formula, symmetry, case, functional, remark, result
ordered MoSn₁.₅Si₀.₅, "Fmm2, #42", -, r2SCAN meta-GGA, -, E_form 0.12 eV per atom
ordered Ge₀.₂₅Si₀.₇₅C, "P4̄m2, #115", uniaxial [001] strain of +3%, GFN1-xTB (tight binding), -, atomic volume 11.7 Å³/atom
GaPS3Se, P1, -, r2SCAN meta-GGA, -, mean clamped-ion dielectric constant 5.465; long-wavelength refractive index n_∞ averaged over polarisation directions 2.338
Ag₂SnGeBr₆, "R3, #146", -, r2SCAN+SOC, -, calculated bandgap 2.83 eV
Li₃Sb, "Fm3̄m, #225", +3% (001) biaxial strain, PBEsol on HSE06 bands+SOC, -, "isotropic average of the electron mobility at room temperature 125.4 cm² V⁻¹ s⁻¹; average electron mobility μ_e parallel to the strain plane at room temperature 143.0 cm² V⁻¹ s⁻¹; 300 K electron mobility, perpendicular to the plane of strain 90.11 cm² V⁻¹ s⁻¹"
MoTiSe₂Te₂, "P2/m, #10", in the HfTiSe₂Te₂ lattice, DFT-LDA, -, "near-Fermi-level density of states (DOS, window half-width ≈ 0.2 eV) 0.978 states/eV per atom; maximum spin magnetic moment on a single atom 0.000 μ_B"
orthorhombic GeS, -, under +1.5% shear between [010] and [100], rVV10, without LO-TO splitting, ω_max(Γ) 308 cm^-1
Ac4Se3STe2, Cm, +0.5% uniaxial strain along [010], r2SCAN meta-GGA, -, "strain-induced change in total energy 0.112 meV/atom; uniaxial stress (+ tensile, − compressive) 0.206 GPa"